Computed values

| Formula | Symmetry | Functional | Electron effective mass m<sub>n</sub>* (density of states) [m0] | Effective density of states in the conduction band at room temperature [per cm³] | Energy separation between the two lowest conduction bands [eV] | Effective mass of a hole (m*<sub>h</sub>) [m0] | Hole density-of-states effective mass [m0] | Effective density of states in the valence band at room temperature [per cm³] |
|---|---|---|---|---|---|---|---|---|
| CaPdP<sub>2</sub>O<sub>7</sub> | #74 | DFT-r2SCAN | 6.6 | 4.3e+20 | 0.21 | 0.94 | 5.7 | 3.4e+20 |
| Na<sub>4</sub>InSbO<sub>6</sub> | #5 | DFT-r2SCAN | 0.36 | 5.4e+18 | 3.78 | 12 | 23 | 2.7e+21 |